Task: estimate the PBEsol on rescaled r2SCAN geometries result for a freestanding (001) thin film (t = 0.78 nm) of Mo1 Si2 in #139 (6 atomic layers, Si termination top and bottom, bulk-truncated d12(Si–Mo) = 1.29 Å, ordered O adatoms (9.7 nm⁻²) on the top face only, 300 K, I ∥ [110]) (remark: not checked against measurements; partly reconstructed from the ideal cut).
Answer: width-normalised Sharvin conductance GSh/W 2.99 G₀/nm, area-specific ballistic conductance G_bal/A 0.297 ×10¹⁵ S/m², ballistic conductance per unit area relative to bulk 2.44 and conductivity relative to bulk at the same constant relaxation time 1.36

Q: What does HSE06 ΔSCF give for an added C atom (bonded to 1 H at 1.09 Å and 4 Zn at 1.92 to 2.05 Å; 2.0 Å into the amorphous InGaZn4O7 from the interface) at C on O's site with added H (charge -1; 1.6 Å into the amorphous InGaZn4O7 from the interface) in a stack of a-Al₂O₃/a-InGaZn₄O₇ stack (remark: atoms' shifts narrowly missed their lab check; one small model of the interface; a lower structure may be missing)?
A: The energy of the C 1s core level below the valence band maximum (VBM) of amorphous InGaZn₄O₇, calibrated to a single measured line is 279.34 eV.

Q: What does r2SCAN give for polar Pca2₁ HfO₂ with cation-site Nb and anion-site N fractions of 3.12% and 1.56% respectively (zero external stress, one Hf₃₁NbO₆₃N SQS supercell, one domain, index 1 for the long axis and 3 for the polar axis, pointing along P relative to fluorite) (remark: not checked against measurements)?
A: The elastic stiffness constant C11 is 381 GPa, the elastic stiffness constant C22 is 416 GPa, the elastic stiffness constant C33 is 412 GPa, the elastic stiffness constant C23 is 134 GPa, the elastic stiffness constant C13 is 109 GPa and the elastic stiffness constant C12 is 142 GPa.

Task: estimate the CCSD(T)//PBE0-D3(BJ) result for the gas-phase reaction CH3CHCHN(CH3)CH3 → HN(CH3)2 + CH3CCH (remark: not checked against measurements).
Answer: reaction enthalpy at 298 K 138.5 kJ/mol

Q: What does r2SCAN on an unrelaxed geometry taken from a crystal give for gaseous Ti2(C3H9NSi)2(C5H4Me)2Cl2 (C3H9NSi has SMILES C[Si](C)(C)[N-2]) (from the crystal with space group P-421c, 4 formula units per primitive cell)?
A: The energy of the S = 1 state relative to the S = 0 state is 200 kJ/mol, the energy of the S = 2 state relative to the S = 0 state is 524 kJ/mol and the energy of the S = 3 state relative to the S = 0 state is 929 kJ/mol.

Task: estimate the PBEsol result for (0001) cleavage through a layer of interstitial H in Co in #194 (H areal density 6.37 nm⁻², i.e. 1 per 3 in-plane primitive cells, uncharged cell, interlayer spacing 1.98 Å at the cut).
Answer: change in relaxed ideal work of fracture per H atom (energy at the new surface minus that in the bulk, negative if embrittling) -0.63 eV and change in relaxed work of separation ΔW_sep/W_sep,0 relative to the pure crystal -12.6 %

Q: What does r2SCAN+rVV10 give for a surface O atom (bonded to 2 La, and to Zr of the adsorbate; level with the adsorbate-free surface's top heavy atom) beside the adsorbed product of the step O-H* + ZrCp(NMe2)3 → O-Zr(C5H5)(NMe2)2* + HNMe2 on hydroxylated hexagonal La2O3(0001), with 10.0 OH per nm² (coverage 0.83 per nm²) (remark: one of several forms of this termination; the surface is metastable, as it has a lower form; the product may have lower forms)?
A: The minimum O–La bond length is 2.51 Å, the longest O–La bond length is 2.55 Å and the surface–adsorbate O–Zr bond length is 1.93 Å.

Q: What does r2SCAN+rVV10 give for calcium- and titanium-codoped wurtzite AlN, with 16.7% and 16.7% of cation sites occupied, respectively ((0001) film, -1% epitaxial strain, one Al₃₂Ca₈Ti₈N₄₈ SQS supercell)?
A: The effective CN of Al is 3.9, the mean interatomic distance from Al to its bonded neighbors is 1.895 Å, the effective CN of Ca is 4.0, the mean interatomic distance from Ca to its bonded neighbors is 2.262 Å, the effective CN of Ti is 3.9 and the mean interatomic distance from Ti to its bonded neighbors is 1.918 Å.

Task: estimate the HSE06 ΔSCF on r2SCAN+rVV10 geometries result for an Al atom (in AlCl; bonded to Cl, and to 3 O of the surface) of the adsorbed product of the step O-H* + O-AlMeCl* → (O)2AlCl* + CH4 (earlier: AlMe2Cl monomer binds at O-H and loses Me as CH4) on a-SiO₂ (4.1 OH/nm²) (surface coverage 0.69 nm⁻²) (remark: not checked against measurements; one small patch, and a learned potential made the glass; the surface is metastable, as it has a lower form; the product may have lower forms).
Answer: ΔEB(Al 2p3/2) relative to gaseous Me2AlCl (reference Al bound to 2 C and Cl) 0.50 eV

Task: estimate the PBEsol ΔSCF on r2SCAN+rVV10 geometries result for a surface Ti atom (bonded to 6 N; 1.1 Å below the surface's top heavy atom; one of 12 alike) of (111) surface of TiN with a full NH overlayer where the next nitrogen layer would lie (remark: its lab check passed, but had no case like this; an idealized termination; its calibration, in a metal, may not carry over).
Answer: binding energy of the Ti 2p3/2 photoemission line (zero at the Fermi level, calibrated using one measured line) 454.84 eV

Q: What does r2SCAN+rVV10 with HSE06 band edges give for Ga on Sb's site in orthorhombic Sb2Se3 in Pnma (on the 4c site with 5 Se neighbours at a mean 2.84 Å) (remark: a further charge may be stable; a charge may not be stable)?
A: The most positive thermodynamically stable charge state is 0.00 e.

Task: estimate the r2SCAN result for P_O in m-HfO₂ (Wyckoff position 4e, coordinated by 3 Hf and 1 O at an average distance of 2.19 Å).
Answer: Bader charge of the P atom in charge state +5 2.35 e, Bader charge of the P atom in charge state +3 0.95 e, Bader charge of the P atom in charge state +1 -0.31 e and Bader charge of the P atom in charge state -1 -1.42 e